Q: What does LAK + Boltzmann transport with a constant relaxation time give for platinum dibismuthide (PtBi₂) (P31m, No. 157) (r2SCAN structure) (remark: the same calculation in r2SCAN missed its lab check on Hall coefficients for a constant mean free path; without dispersion, so weakly bound layers or chains may lie too far apart)?
A: The ordinary weak-field Hall coefficient at 295 K (negative if electron-like) (field along a) is 3.13 ×10⁻¹⁰ m³/C, the ordinary weak-field Hall coefficient at 295 K (negative if electron-like) (field along c) is 6.93 ×10⁻¹⁰ m³/C and the ordinary weak-field Hall coefficient at 295 K (negative if electron-like) (averaged over directions) is 4.39 ×10⁻¹⁰ m³/C.

Q: What does HSE06 + Boltzmann transport with a constant mean free path give for BaAu₂Sb₂ (P2₁/m, No. 11) (r2SCAN structure, axes b < a < c) (remark: the same calculation in r2SCAN missed its lab check; without dispersion, so weakly bound layers or chains may lie too far apart; so anisotropic that a polycrystal's value can lie far from the mean)?
A: The ordinary weak-field Hall coefficient at 295 K (negative if electron-like) (averaged over directions) is 3.83 ×10⁻¹⁰ m³/C.

Task: estimate the r²SCAN + Boltzmann transport with a constant relaxation time result for FeSi-type PdAl (r2SCAN structure) (remark: this method missed its lab check on Hall coefficients for a constant mean free path).
Answer: ordinary weak-field Hall coefficient at 295 K (negative if electron-like) 2.36 ×10⁻¹⁰ m³/C

Q: What does PBEsol + Boltzmann transport with a constant mean free path give for Pt2B (P63/mmc) (r2SCAN structure) (remark: the same calculation in r2SCAN missed its lab check; the lattice has imaginary phonons at 295 K in one or more functionals)?
A: The ordinary weak-field Hall coefficient at 295 K (negative if electron-like) (field along a) is 1.46 ×10⁻¹⁰ m³/C, the ordinary weak-field Hall coefficient at 295 K (negative if electron-like) (field along c) is 0.426 ×10⁻¹⁰ m³/C and the ordinary weak-field Hall coefficient at 295 K (negative if electron-like) (averaged over directions) is 1.11 ×10⁻¹⁰ m³/C.

Q: What does r²SCAN + Boltzmann transport with a constant relaxation time give for copper disulphide (CuS₂) (Pnnm, No. 58) (r2SCAN structure, axes c < a < b) (remark: this method missed its lab check on Hall coefficients for a constant mean free path)?
A: The ordinary weak-field Hall coefficient at 295 K (negative if electron-like) (field along a) is 1.70 ×10⁻¹⁰ m³/C, the ordinary weak-field Hall coefficient at 295 K (negative if electron-like) (field along b) is 2.05 ×10⁻¹⁰ m³/C, the ordinary weak-field Hall coefficient at 295 K (negative if electron-like) (field along c) is 2.90 ×10⁻¹⁰ m³/C and the ordinary weak-field Hall coefficient at 295 K (negative if electron-like) (averaged over directions) is 2.22 ×10⁻¹⁰ m³/C.

Task: estimate the r²SCAN with spin–orbit coupling + Boltzmann transport with a constant relaxation time result for Ta4AlC3 (P63/mmc) (r2SCAN structure) (remark: the same calculation in r2SCAN missed its lab check on Hall coefficients for a constant mean free path).
Answer: ordinary weak-field Hall coefficient at 295 K (negative if electron-like) (field along a) -8.33 ×10⁻¹⁰ m³/C, ordinary weak-field Hall coefficient at 295 K (negative if electron-like) (field along c) -1.11 ×10⁻¹⁰ m³/C and ordinary weak-field Hall coefficient at 295 K (negative if electron-like) (averaged over directions) -5.92 ×10⁻¹⁰ m³/C

Q: What does LAK + Boltzmann transport with a constant mean free path give for Ti2Ni-type Hf₂Co (r2SCAN structure) (remark: the same calculation in r2SCAN missed its lab check)?
A: The ordinary weak-field Hall coefficient at 295 K (negative if electron-like) is -1.81 ×10⁻¹⁰ m³/C.

Q: What does PBEsol + Boltzmann transport with electron-phonon scattering give for Heusler LuCu₂In (Fm3̄m, No. 225) (remark: the same calculation in r2SCAN missed its lab check on Hall coefficients for a constant mean free path; may not be converged; the functionals disagree on the Hall coefficient's sign)?
A: The ordinary weak-field Hall coefficient at 295 K (negative if electron-like) is 0.228 ×10⁻¹⁰ m³/C and the phonon-limited Hall mobility at 295 K is 1.6 cm²/(V s).

Task: estimate the HSE06 + Boltzmann transport with a constant mean free path result for NP-LaPtSn (r2SCAN structure, axes b < a < c) (remark: the same calculation in r2SCAN missed its lab check; the mean Hall coefficient's sign depends on the scattering that is assumed; so anisotropic that a polycrystal's value can lie far from the mean).
Answer: ordinary weak-field Hall coefficient at 295 K (negative if electron-like) (field along a) 5.00 ×10⁻¹⁰ m³/C, ordinary weak-field Hall coefficient at 295 K (negative if electron-like) (field along b) -6.10 ×10⁻¹⁰ m³/C, ordinary weak-field Hall coefficient at 295 K (negative if electron-like) (field along c) 4.45 ×10⁻¹⁰ m³/C and ordinary weak-field Hall coefficient at 295 K (negative if electron-like) (averaged over directions) 1.11 ×10⁻¹⁰ m³/C

Q: What does r²SCAN + Boltzmann transport with a constant mean free path give for palladium monohydride (PdH) (Fm3̄m, No. 225) (r2SCAN structure) (remark: this method missed its lab check; the lattice has imaginary phonons at 295 K in one or more functionals)?
A: The ordinary weak-field Hall coefficient at 295 K (negative if electron-like) is -0.252 ×10⁻¹⁰ m³/C.

Task: estimate the HSE06 + Boltzmann transport with a constant relaxation time result for Lu₆MoSb₂ (P6̄2m, No. 189) (r2SCAN structure) (remark: the same calculation in r2SCAN missed its lab check on Hall coefficients for a constant mean free path; without dispersion, so weakly bound layers or chains may lie too far apart; a component's sign depends on the scattering that is assumed; so anisotropic that a polycrystal's value can lie far from the mean).
Answer: ordinary weak-field Hall coefficient at 295 K (negative if electron-like) (field along a) -228 ×10⁻¹⁰ m³/C, ordinary weak-field Hall coefficient at 295 K (negative if electron-like) (field along c) -46.1 ×10⁻¹⁰ m³/C and ordinary weak-field Hall coefficient at 295 K (negative if electron-like) (averaged over directions) -167 ×10⁻¹⁰ m³/C

Task: estimate the HSE06 + Boltzmann transport with a constant relaxation time result for Pt₅Bi₈I₃ (C2/m, No. 12) (r2SCAN structure, axes b < c < a) (remark: the same calculation in r2SCAN missed its lab check on Hall coefficients for a constant mean free path; without dispersion, so weakly bound layers or chains may lie too far apart; so anisotropic that a polycrystal's value can lie far from the mean).
Answer: ordinary weak-field Hall coefficient at 295 K (negative if electron-like) (averaged over directions) 9.01 ×10⁻¹⁰ m³/C

Q: What does LAK + Boltzmann transport with a constant mean free path give for Heusler Ni₂TiGa (Fm3̄m, No. 225) (r2SCAN structure) (remark: the same calculation in r2SCAN missed its lab check; the lattice has imaginary phonons at 295 K in one or more functionals; the mean Hall coefficient's sign depends on the scattering that is assumed)?
A: The ordinary weak-field Hall coefficient at 295 K (negative if electron-like) is -0.143 ×10⁻¹⁰ m³/C.

Task: estimate the r²SCAN + Boltzmann transport with a constant relaxation time result for Heusler ScPt₂Sn (r2SCAN structure) (remark: this method missed its lab check on Hall coefficients for a constant mean free path; the lattice has imaginary phonons at 295 K in one or more functionals).
Answer: ordinary weak-field Hall coefficient at 295 K (negative if electron-like) 0.900 ×10⁻¹⁰ m³/C

Task: estimate the r²SCAN + Boltzmann transport with a constant mean free path result for T′-La₂PdO₄ (r2SCAN structure) (remark: this method missed its lab check; it has a gap, or nearly one, in some functional, so may be no metal; the mean Hall coefficient's sign depends on the scattering that is assumed; may not be converged; so anisotropic that a polycrystal's value can lie far from the mean; numerically unsure, as it hardly conducts in one direction).
Answer: ordinary weak-field Hall coefficient at 295 K (negative if electron-like) (field along a) 39.0 ×10⁻¹⁰ m³/C, ordinary weak-field Hall coefficient at 295 K (negative if electron-like) (field along c) 3.49 ×10⁻¹⁰ m³/C and ordinary weak-field Hall coefficient at 295 K (negative if electron-like) (averaged over directions) 27.2 ×10⁻¹⁰ m³/C

Task: estimate the HSE06 + Boltzmann transport with a constant mean free path result for Re₂SbO₆ (C2/c, No. 15) (r2SCAN structure, axes b < c < a) (remark: the same calculation in r2SCAN missed its lab check; so anisotropic that a polycrystal's value can lie far from the mean; numerically unsure, as it hardly conducts in one direction).
Answer: ordinary weak-field Hall coefficient at 295 K (negative if electron-like) (averaged over directions) -5.20 ×10⁻¹⁰ m³/C

Task: estimate the r²SCAN + Boltzmann transport with a constant mean free path result for KGa (Pnma, No. 62) (r2SCAN structure, axes b < c < a) (remark: this method missed its lab check; the mean Hall coefficient's sign depends on the scattering that is assumed; may not be converged; the bands' parts of the mean Hall coefficient nearly cancel, so unequal scattering could change even its sign; so anisotropic that a polycrystal's value can lie far from the mean; numerically unsure, as it hardly conducts in one direction).
Answer: ordinary weak-field Hall coefficient at 295 K (negative if electron-like) (field along a) 0.069 ×10⁻¹⁰ m³/C, ordinary weak-field Hall coefficient at 295 K (negative if electron-like) (field along b) -43.1 ×10⁻¹⁰ m³/C, ordinary weak-field Hall coefficient at 295 K (negative if electron-like) (field along c) 24.9 ×10⁻¹⁰ m³/C and ordinary weak-field Hall coefficient at 295 K (negative if electron-like) (averaged over directions) -6.06 ×10⁻¹⁰ m³/C

Task: estimate the HSE06 + Boltzmann transport with a constant relaxation time result for Ni₃Bi₂S₂ (C2/m, No. 12) (r2SCAN structure, axes c < b < a) (remark: the same calculation in r2SCAN missed its lab check on Hall coefficients for a constant mean free path).
Answer: ordinary weak-field Hall coefficient at 295 K (negative if electron-like) (averaged over directions) 3.13 ×10⁻¹⁰ m³/C

Task: estimate the r²SCAN with spin–orbit coupling + Boltzmann transport with a constant relaxation time result for Mg₃Au (P3̄c1, No. 165) (r2SCAN structure) (remark: the same calculation in r2SCAN missed its lab check on Hall coefficients for a constant mean free path; a component's sign depends on the scattering that is assumed).
Answer: ordinary weak-field Hall coefficient at 295 K (negative if electron-like) (field along a) 0.524 ×10⁻¹⁰ m³/C, ordinary weak-field Hall coefficient at 295 K (negative if electron-like) (field along c) 2.13 ×10⁻¹⁰ m³/C and ordinary weak-field Hall coefficient at 295 K (negative if electron-like) (averaged over directions) 1.06 ×10⁻¹⁰ m³/C

Task: estimate the LAK + Boltzmann transport with a constant mean free path result for YNiGa (Pnma) (r2SCAN structure, axes b < a < c) (remark: the same calculation in r2SCAN missed its lab check; a component's sign depends on the scattering that is assumed).
Answer: ordinary weak-field Hall coefficient at 295 K (negative if electron-like) (field along a) -1.74 ×10⁻¹⁰ m³/C, ordinary weak-field Hall coefficient at 295 K (negative if electron-like) (field along b) -6.89 ×10⁻¹⁰ m³/C, ordinary weak-field Hall coefficient at 295 K (negative if electron-like) (field along c) -0.736 ×10⁻¹⁰ m³/C and ordinary weak-field Hall coefficient at 295 K (negative if electron-like) (averaged over directions) -3.12 ×10⁻¹⁰ m³/C

Task: estimate the LAK + Boltzmann transport with a constant mean free path result for CaNiGeH (P4/nmm) (r2SCAN structure) (remark: the same calculation in r2SCAN missed its lab check; so anisotropic that a polycrystal's value can lie far from the mean).
Answer: ordinary weak-field Hall coefficient at 295 K (negative if electron-like) (field along a) 5.30 ×10⁻¹⁰ m³/C, ordinary weak-field Hall coefficient at 295 K (negative if electron-like) (field along c) -0.800 ×10⁻¹⁰ m³/C and ordinary weak-field Hall coefficient at 295 K (negative if electron-like) (averaged over directions) 3.27 ×10⁻¹⁰ m³/C

Task: estimate the r²SCAN with spin–orbit coupling + Boltzmann transport with a constant relaxation time result for Ru₃Sn₇ (Im3̄m, No. 229) (r2SCAN structure) (remark: the same calculation in r2SCAN missed its lab check on Hall coefficients for a constant mean free path).
Answer: ordinary weak-field Hall coefficient at 295 K (negative if electron-like) 10.8 ×10⁻¹⁰ m³/C

Q: What does r²SCAN + Boltzmann transport with a constant relaxation time give for α-ThSi2-type lanthanum disilicide (r2SCAN structure) (remark: this method missed its lab check on Hall coefficients for a constant mean free path)?
A: The ordinary weak-field Hall coefficient at 295 K (negative if electron-like) (field along a) is -2.57 ×10⁻¹⁰ m³/C, the ordinary weak-field Hall coefficient at 295 K (negative if electron-like) (field along c) is 1.03 ×10⁻¹⁰ m³/C and the ordinary weak-field Hall coefficient at 295 K (negative if electron-like) (averaged over directions) is -1.37 ×10⁻¹⁰ m³/C.

Task: estimate the r²SCAN + Boltzmann transport with a constant relaxation time result for inverse perovskite Sc₃InC (r2SCAN structure) (remark: this method missed its lab check on Hall coefficients for a constant mean free path; its Fermi surface is small, so slight doping could change this greatly).
Answer: ordinary weak-field Hall coefficient at 295 K (negative if electron-like) -164 ×10⁻¹⁰ m³/C

Task: estimate the r²SCAN with spin–orbit coupling + Boltzmann transport with a constant mean free path result for Ca₃Pd (Pnma, No. 62) (r2SCAN structure, axes c < a < b) (remark: the same calculation in r2SCAN missed its lab check; the mean Hall coefficient's sign depends on the scattering that is assumed).
Answer: ordinary weak-field Hall coefficient at 295 K (negative if electron-like) (field along a) 1.29 ×10⁻¹⁰ m³/C, ordinary weak-field Hall coefficient at 295 K (negative if electron-like) (field along b) 1.37 ×10⁻¹⁰ m³/C, ordinary weak-field Hall coefficient at 295 K (negative if electron-like) (field along c) 5.82 ×10⁻¹⁰ m³/C and ordinary weak-field Hall coefficient at 295 K (negative if electron-like) (averaged over directions) 2.83 ×10⁻¹⁰ m³/C

Task: estimate the LAK + Boltzmann transport with a constant relaxation time result for Ir3Ge7-type trimolybdenum heptaantimonide (r2SCAN structure) (remark: the same calculation in r2SCAN missed its lab check on Hall coefficients for a constant mean free path).
Answer: ordinary weak-field Hall coefficient at 295 K (negative if electron-like) -0.070 ×10⁻¹⁰ m³/C

Q: What does HSE06 + Boltzmann transport with a constant relaxation time give for La₃Cu₄P₄O₂ (I4/mmm, No. 139) (r2SCAN structure) (remark: the same calculation in r2SCAN missed its lab check on Hall coefficients for a constant mean free path; a component's sign depends on the scattering that is assumed; may not be converged; so anisotropic that a polycrystal's value can lie far from the mean)?
A: The ordinary weak-field Hall coefficient at 295 K (negative if electron-like) (field along a) is 5.81 ×10⁻¹⁰ m³/C, the ordinary weak-field Hall coefficient at 295 K (negative if electron-like) (field along c) is -1.43 ×10⁻¹⁰ m³/C and the ordinary weak-field Hall coefficient at 295 K (negative if electron-like) (averaged over directions) is 3.40 ×10⁻¹⁰ m³/C.

Q: What does PBEsol + Boltzmann transport with a constant mean free path give for LaAu₂Si₂ (I4/mmm, No. 139) (r2SCAN structure) (remark: the same calculation in r2SCAN missed its lab check)?
A: The ordinary weak-field Hall coefficient at 295 K (negative if electron-like) (field along a) is 3.91 ×10⁻¹⁰ m³/C, the ordinary weak-field Hall coefficient at 295 K (negative if electron-like) (field along c) is 2.06 ×10⁻¹⁰ m³/C and the ordinary weak-field Hall coefficient at 295 K (negative if electron-like) (averaged over directions) is 3.29 ×10⁻¹⁰ m³/C.

Task: estimate the PBEsol + Boltzmann transport with a constant relaxation time result for LaAuAl₃ (I4mm, No. 107) (r2SCAN structure) (remark: the same calculation in r2SCAN missed its lab check on Hall coefficients for a constant mean free path).
Answer: ordinary weak-field Hall coefficient at 295 K (negative if electron-like) (field along a) 1.34 ×10⁻¹⁰ m³/C, ordinary weak-field Hall coefficient at 295 K (negative if electron-like) (field along c) 0.762 ×10⁻¹⁰ m³/C and ordinary weak-field Hall coefficient at 295 K (negative if electron-like) (averaged over directions) 1.15 ×10⁻¹⁰ m³/C

Task: estimate the HSE06 + Boltzmann transport with a constant mean free path result for Nb₂Be₁₇ (R3̄m, No. 166) (r2SCAN structure) (remark: the same calculation in r2SCAN missed its lab check).
Answer: ordinary weak-field Hall coefficient at 295 K (negative if electron-like) (field along a) 4.09 ×10⁻¹⁰ m³/C, ordinary weak-field Hall coefficient at 295 K (negative if electron-like) (field along c) 0.830 ×10⁻¹⁰ m³/C and ordinary weak-field Hall coefficient at 295 K (negative if electron-like) (averaged over directions) 3.00 ×10⁻¹⁰ m³/C

Q: What does LAK + Boltzmann transport with a constant mean free path give for YCu₂Sn₂ (P4/nmm, No. 129) (r2SCAN structure) (remark: the same calculation in r2SCAN missed its lab check)?
A: The ordinary weak-field Hall coefficient at 295 K (negative if electron-like) (field along a) is 2.88 ×10⁻¹⁰ m³/C, the ordinary weak-field Hall coefficient at 295 K (negative if electron-like) (field along c) is 2.74 ×10⁻¹⁰ m³/C and the ordinary weak-field Hall coefficient at 295 K (negative if electron-like) (averaged over directions) is 2.84 ×10⁻¹⁰ m³/C.

Q: What does LAK + Boltzmann transport with a constant relaxation time give for Au₃Cd₅ (I4/mcm, No. 140) (r2SCAN structure) (remark: the same calculation in r2SCAN missed its lab check on Hall coefficients for a constant mean free path)?
A: The ordinary weak-field Hall coefficient at 295 K (negative if electron-like) (field along a) is -4.16 ×10⁻¹⁰ m³/C, the ordinary weak-field Hall coefficient at 295 K (negative if electron-like) (field along c) is -7.74 ×10⁻¹⁰ m³/C and the ordinary weak-field Hall coefficient at 295 K (negative if electron-like) (averaged over directions) is -5.35 ×10⁻¹⁰ m³/C.